We ran HSE06 hybrid DFT on ScCaRaSbO₆ [F-43m] and found that its average volume per atom is 13.6 A^3/atom.

We ran MACE-MPA-0+D3(BJ) (machine-learned potential) on CaSnBi2O8 [Immm] and found that its incompressibility is 112 GPa.

We ran DFT (PBEsol) on β-cristobalite-type GeO₂ [I-42d] and found that its incompressibility is 27 GPa. In the lab, GeO2 (rutile, P42/mnm) shows a bulk modulus of 265 GPa (single crystal, isothermal, K' assumed 4, diamond anvil cell XRD).

When Cu₅AgCo [R3m] is calculated with EAM (force field) (remark: without LO-TO splitting), the highest-frequency Γ mode without LO–TO splitting is 278 cm-1.